Calculated properties

| compound | space group | case | expt. | method | result |
|---|---|---|---|---|---|
| Ba2PtSe | R-3m | - | - | r2SCAN+rVV10 | u_rms of Ba along c at 298 K 0.110 Å; Ba RMS displacement ⊥ c at 298 K 0.111 Å; u_rms of Pt along c at 298 K 0.120 Å; Pt RMS displacement ⊥ c at 298 K 0.127 Å; u_rms of Se along c at 298 K 0.112 Å; Se RMS displacement ⊥ c at 298 K 0.111 Å |
| orthorhombic KAl(CO₃)(OH)₂ | Cmcm, no. 63 | electrons | - | HSE06 with spin–orbit coupling | thermoelectric power (TEP) at 300 K with doping of 1e+18 per cubic centimetre -428 μV/K; thermoelectric power (TEP) at 300 K with doping of 1e+19 per cubic centimetre -235 μV/K; thermoelectric power (TEP) at 300 K with doping of 1e+20 per cubic centimetre -81 μV/K; thermoelectric power (TEP) at 300 K with doping of 1e+21 per cubic centimetre -35 μV/K |
| trigonal SrTiTeO₆ | P312, no. 149 | at 600 K | - | DFT-r2SCAN | κL 3.0 W/m·K; monoisotopic lattice thermal conductivity 3.0 W/m·K; κL at 100 nm grain size 2.5 W/m·K; lattice thermal diffusivity (D_lat) 1.1 mm²/s; constant-volume heat capacity 2.73 MJ/(m³ K); heat-capacity-weighted anharmonic phonon linewidth as a percentage of frequency 4.0 |
| zinc-blende InP | F-43m | - | electronic permittivity = 9.6 (cubic) | DFT-r2SCAN | rate of change of band-gap energy with temperature at 300 K -0.36 meV/K; band gap ZPR -68 meV; band gap renormalization at 300 K -141 meV; band gap shift ΔEg at 300 K relative to 0 K -73 meV; average high-frequency dielectric constant ε∞ 9.60 |